Simulation summary

[Boltzmann equation in r2SCAN+U, with Ga's mass set to 52] delafossite copper gallium oxide, temperature: 300, mass of: Ga, mass: 52.0: fraction of κ_L due to wave-like tunneling at 300 K from the r2SCAN+U Boltzmann transport equation with one element's atomic mass altered = 0.55 %, relative contribution of four-phonon processes to the scattering of heat-carrying modes at 300 K, from the r²SCAN+U Boltzmann transport equation with the atomic mass of one element modified = 14.0 %, mean free path above which phonons carry half of the heat at 300 K (Boltzmann transport equation, r²SCAN+U, altered mass for one element) = 89.0 nm, a-axis lattice thermal conductivity at 300 K (BTE, r2SCAN+U, atomic mass of one element modified) = 25.39 W/mK, lattice thermal conductivity along the b axis at 300 K (BTE, r2SCAN+U) with the atomic mass of one element modified = 25.39 W/mK, lattice thermal conductivity along the c axis at 300 K (BTE, r2SCAN+U, one element's mass altered) = 45.52 W/mK
[Boltzmann equation in r2SCAN+U, with Ba's mass set to 40] BaNiTeO6 (P312), temperature: 300, mass of: Ba, mass: 40.0: fraction of κ_L due to wave-like tunneling at 300 K from the r2SCAN+U Boltzmann transport equation with one element's atomic mass altered = 1.19 %, relative contribution of four-phonon processes to the scattering of heat-carrying modes at 300 K, from the r²SCAN+U Boltzmann transport equation with the atomic mass of one element modified = 3.9 %, mean free path above which phonons carry half of the heat at 300 K (Boltzmann transport equation, r²SCAN+U, altered mass for one element) = 40.8 nm, a-axis lattice thermal conductivity at 300 K (BTE, r2SCAN+U, atomic mass of one element modified) = 14.30 W/mK, lattice thermal conductivity along the b axis at 300 K (BTE, r2SCAN+U) with the atomic mass of one element modified = 14.30 W/mK, lattice thermal conductivity along the c axis at 300 K (BTE, r2SCAN+U, one element's mass altered) = 5.48 W/mK
[Boltzmann equation in r2SCAN+U, with O's mass set to 4] ceria (cerium dioxide), temperature: 300, mass of: O, mass: 4.0: fraction of κ_L due to wave-like tunneling at 300 K from the r2SCAN+U Boltzmann transport equation with one element's atomic mass altered = 2.78 %, relative contribution of four-phonon processes to the scattering of heat-carrying modes at 300 K, from the r²SCAN+U Boltzmann transport equation with the atomic mass of one element modified = 5.1 %, mean free path above which phonons carry half of the heat at 300 K (Boltzmann transport equation, r²SCAN+U, altered mass for one element) = 24.1 nm, a-axis lattice thermal conductivity at 300 K (BTE, r2SCAN+U, atomic mass of one element modified) = 25.63 W/mK, lattice thermal conductivity along the b axis at 300 K (BTE, r2SCAN+U) with the atomic mass of one element modified = 25.63 W/mK, lattice thermal conductivity along the c axis at 300 K (BTE, r2SCAN+U, one element's mass altered) = 25.63 W/mK